| Formula | Space group | Case | Functional | Remark | Result |
|---|---|---|---|---|---|
| C15b Laves phase CaMgNi4 (111) | - | - | RPBE | - | adsorption energy of H by RPBE -0.69 eV; adsorption energy of N by RPBE -0.96 eV; adsorption energy of H less that of N by RPBE 0.27 eV |
| Rh4Pd2Pt | R3m | (0001) surface | RPBE | - | adsorption energy of H by RPBE -0.33 eV |
| Ca2LaRu2O7 (100) | Cmc21 | - | RPBE | - | adsorption energy of H by RPBE -0.24 eV; adsorption energy of OH by RPBE -0.26 eV; adsorption energy of H less that of OH by RPBE 0.02 eV |
| FeSn2 | I4/mcm | (110) surface, slab: large | RPBE | - | adsorption energy of H by RPBE -0.32 eV; adsorption energy of CO by RPBE -1.18 eV; adsorption energy of H less that of CO by RPBE 0.86 eV |
| WNi2P4 (0001) | P-6m2 | - | RPBE | - | adsorption energy of H by RPBE 0.30 eV |
| Cu13BeO (0001) | P-3m1 | slab: large | RPBE | - | adsorption energy of H by RPBE -0.06 eV |
| PdPt3Pb4 | P63/mmc | (10-10) surface | RPBE | - | adsorption energy of H by RPBE -0.37 eV; adsorption energy of S by RPBE -0.43 eV; adsorption energy of H less that of S by RPBE 0.06 eV |
| Y5Ni6 (010) | Cmmm | - | RPBE | - | adsorption energy of H by RPBE -0.63 eV; adsorption energy of CO by RPBE -1.81 eV; adsorption energy of H less that of CO by RPBE 1.18 eV |
| Zn | P63/mmc | (0001) surface | RPBE | relaxed again to a c axis 7% longer than its try's | adsorption energy of H by RPBE 0.75 eV; adsorption energy of HCOO by RPBE -0.65 eV; adsorption energy of H less that of HCOO by RPBE 1.41 eV |
| Mn5Ga2N | Cmmm | (010) surface, slab: large | RPBE | - | adsorption energy of H by RPBE -0.16 eV; adsorption energy of N by RPBE 1.48 eV; adsorption energy of H less that of N by RPBE -1.64 eV |
| Ca2PdAu (110) | Fm-3m | slab: large | RPBE | relaxed again to a volume 8% larger than its try's | adsorption energy of H by RPBE -0.24 eV; adsorption energy of CO by RPBE -0.70 eV; adsorption energy of H less that of CO by RPBE 0.46 eV |
| MnPt4 | C2/m | (001) surface | RPBE | - | adsorption energy of H by RPBE -0.24 eV |